rhombohedral LaMg<sub>2</sub>Au<sub>4</sub>Zn (R-3m) was studied in r²SCAN, where its width of the hyperbolic frequency range equals 0.00 eV and its mean imaginary dielectric constant ε₂ due to interband transitions at wavelengths of 800 to 2500 nm equals 39.
Within r²SCAN, tetragonal MgZr<sub>2</sub>Sn (P4/mmm) is found to have an optical reflectivity R at 450 nm of 48 %, an optical reflectivity R at 550 nm of 47 %, an optical reflectivity R at 633 nm of 47 % and an optical reflectivity R at 650 nm of 47 %.
monoclinic Li<sub>4</sub>AlSbO<sub>6</sub> (C2) was studied in r²SCAN, where its shear modulus equals 77.8 GPa, its E equals 190 GPa, its Poisson's ratio equals 0.22, its D<sub>calc</sub> equals 4.25 g/cm3, its bulk modulus equals 112 GPa and its elastic anisotropy (universal index) equals 1.6.
rhombohedral Ba<sub>2</sub>Cu<sub>5</sub>Zn<sub>12</sub> (R-3m) was studied in r²SCAN, where its imaginary part of the interband dielectric function at 0.5 eV equals 115, its imaginary part of the interband dielectric function at 0.75 eV equals 95, its imaginary part of the interband dielectric function at 1 eV equals 66, its imaginary part of the interband dielectric function at 1.25 eV equals 40, its imaginary part of the interband dielectric function at 1.5 eV equals 26 and its imaginary part of the interband dielectric function at 2 eV equals 22.
Within r²SCAN, orthorhombic VMoB<sub>3</sub> (Cmcm) is found to have a ρ × λ (worst axis) of 13.9 ×10⁻¹⁶ Ω m².
rhombohedral Y<sub>3</sub>Rh<sub>8</sub>Pd (R3m) was studied in r²SCAN, where its Pd-site V<sub>zz</sub> equals 1.31 ×10²¹ V/m², its asymmetry parameter of the electric field gradient at Pd equals 0.00, its absolute value of eQV_zz/h at the palladium nucleus equals 20.8 MHz and its highest NQR transition frequency for Pd equals 6.25 MHz.
Within r2SCAN+U+rVV10, Rb6Mn2CrCl12 (I4/mmm) is found to have a spin polarization of the current of 100 %.
CuTi4N2S (P-6m2) was studied in r²SCAN, where its Cu-site V<sub>zz</sub> equals -5.78 ×10²¹ V/m², its asymmetry parameter of the electric field gradient at Cu equals 0.00, its absolute value of eQV_zz/h at the copper nucleus equals 30.8 MHz, its highest NQR transition frequency for Cu equals 15.4 MHz, its N-site V<sub>zz</sub> equals 0.02 ×10²¹ V/m² and its S-site V<sub>zz</sub> equals 3.64 ×10²¹ V/m².
Ag3Cu2PuO6 (C2/m) was studied in r²SCAN, where its m<sub>e</sub>* at 3° from a equals 22 m_0 and its electron m* (∥ b) equals 26 m_0.
Within r2SCAN+rVV10 shifted to the HSE06 gap, monoclinic BaSn<sub>2</sub>O<sub>2</sub>(OH)<sub>2</sub> (P2<sub>1</sub>/m) is found to have a n(589 nm, E ⊥ ab) of 2.03, a refractive index along the a axis at 589 nm of 2.27 and a RI at 589 nm (along b) of 2.34.
monoclinic Hf(SeO<sub>3</sub>)<sub>2</sub> (P2<sub>1</sub>/c) was studied in r²SCAN, where its K<sub>0</sub> equals 42 GPa.
C11H10CrO3 (P21/m) was studied in r2SCAN+rVV10, where its average Bader charge of Cr equals 1.18 e, its average Bader charge of H equals 0.07 e, its average Bader charge of C equals 0.17 e and its average Bader charge of O equals -1.23 e.